[transition-state theory on ωB97M-V//r2SCAN+rVV10] amorphous HfO2 with 6.7 OH per nm², (cyclopentadienyl)trimethoxohafnium adsorbed on a full inhibitor layer of bis(dimethylamino)dimethylsilane (bound by SiMe2(NMe2)2 + H* → SiC4H12N* + C2H7N; 1.7 per nm²), less one molecule per cell,, 1.19 nm² cell, gas at 10 Pa (remark: not checked against measurements; one patch of a glass that a learned potential made; with estimated vibrations): log10 of the equilibrium site occupancy (fraction of sites) by the intact molecule at 250 °C, neglecting reactions = 0.0
[r2SCAN+rVV10] HCOOH adsorbed on monolayer MoS2 (freestanding), adsorbed as the whole molecule, 0.72 per square nanometre (remark: not checked against measurements): adsorption energy, negative when adsorption is favourable = -0.24 eV
[HSE06] rutile tin(IV) oxide (P42/mnm), point defect Al(Sn), charge +1, spin 1, about C1 symmetry, nucleus: Sn with 6 O at 2.06 to 2.08 Å, 4.67 Å from the atom with the most spin (remark: the isotropic part lacks core polarization): Fermi contact term of the ¹¹⁹Sn hyperfine interaction = 11.7 MHz, anisotropic ¹¹⁹Sn hyperfine coupling constant b (A∥ = a + 2b) = -0.65 MHz
[RPBE on r2SCAN geometries] pristine Pt(111), one impact of a neutral 6.8 eV Xe atom, at peak projectile force in an impact at 30° to the surface normal on a slab at 0 K, incoming line at perpendicular distances of 1.91 and 0.58 Å from two uppermost Pt atoms (remark: not checked against measurements; one trajectory, not a mean): potential energy referenced to the undisturbed surface and a distant projectile = 4.61 eV
[optB88-vdW//rev-vdW-DF2] atomic B adsorbed on Ir(111) (remark: the same calculation in rev-vdW-DF2 missed its lab check): formation energy (reference species: BH3(g), H2(g)) = -1.31 eV
[harmonic transition-state theory on rev-vdW-DF2] WO2I2* → WOI2* + O* on the Si-terminated tetragonal WSi2(112) surface (remark: this method missed its lab check on barriers; the surface itself rearranges; an earlier saddle may be higher; no saddle was found on the path): log10 of the forward rate coefficient in s⁻¹ at 200 °C = 8.5, log10 of the forward rate coefficient in s⁻¹ at 300 °C = 9.4, log10 of the forward rate coefficient in s⁻¹ at 400 °C = 10.0, lg(k_rev/s⁻¹) at 300 °C, site-normalised, unit coverages = 7.3, log10 of the reaction probability per gas-surface collision at 300 °C = 0.0
[rev-vdW-DF2 on r2SCAN+rVV10 geometries] amorphous carbon-doped silicon oxide (SiCOH) with a methyl/Si molar ratio of two thirds (represented by Si27C18O45H54), reaction Si-O + HF → Si-F + H-O of one molecule with one Si-O bond, single typical site: bond length 1.63 Å, Si under attack with 3 O and 1 C neighbors, departing O with 2 Si neighbors and a bond angle of 148° (remark: barely checked against measurements; the glass is a bond-switching model; probably about 0.2 eV too low, to judge by coupled cluster on molecules; the highest of 2 saddles): saddle-point energy (isolated molecule + pristine glass taken as zero) = 0.98 eV, ΔE‡ relative to the molecule's lowest minimum beside the bond = 0.59 eV
[scalar-relativistic ωB97M-V] isolated Y⁰–Ir⁰ atom pair, lowest state identified, atoms colliding head-on, vs. initial relative kinetic energy (remark: not checked against measurements): turning-point distance for a collision energy of 300 eV = 0.946 angstrom, turning-point distance for a collision energy of 1000 eV = 0.711 angstrom, turning-point distance for a collision energy of 3000 eV = 0.522 angstrom
[r2SCAN+rVV10//rev-vdW-DF2] loss of one H atom from adsorbed SiH2F to the Mo(110) surface, leaving SiHF* and H* (remark: not checked against measurements): Δ_rE for separately adsorbed species = -0.41 eV
[vdW-DF2] NEt3 adsorbed on TiN(111), with a full layer of O in the places of the next N, coverage 1.08 per nm², intact (remark: not checked against measurements; an idealized termination; a bond of the surface opens): adsorption energy, negative when adsorption is favourable = -1.65 eV
[HSE06 on r2SCAN geometries] low-density a-InGaZnO4 (ρ = 5.53 g/cm³), O atom (of a hydroxyl; neighbours Ga at 1.86 Å (which has 4 O), Ga at 1.90 Å (4 O); H at 1.033 Å; 1.03 Å from the defect) at interstitial H (charge +1; as a hydroxyl; nearest metals Ga at 2.3 Å, Ga at 2.3 Å, Zn at 2.5 Å, In at 2.9 Å and In at 3.0 Å) (remark: such values missed their lab check; a learned potential made the glass; includes a lasting rearrangement of the glass): oxygen-17 quadrupolar coupling C_Q = 7.09 MHz, η_Q = 0.05
[CCSD(T)//ωB97X-D3(BJ)] electron attachment to an isolated GeH2(OH) molecule with dissociation into neutral GeH2 and the OH⁻ anion (remark: not checked against measurements): thermochemical threshold E_th(0 K) = 1.37 eV